First-principles data

With r²SCAN on r²SCAN+rVV10 geometries, we obtain for intact adsorbed iPrOH on bare Cu(100) (coverage 0.99 per nm²) a work function with the adsorbate of 3.54 eV.
With r²SCAN on r²SCAN+rVV10 geometries, we obtain for intact adsorbed ZrCl4 on uncovered (110) face of tungsten (adsorbate coverage of 0.88 per nm²) (remark: partly dissociated, with a bond stretched by over 18%) a work function with the adsorbate of 4.32 eV.
With r²SCAN on r²SCAN+rVV10 geometries, we obtain for reacted AsH3 (split into As (on Ta) and 3 × H (on Ta)) on uncovered (110) face of tantalum (adsorbate coverage of 0.81 per nm²) (remark: other products may be lower) a work function with the adsorbate of 4.90 eV.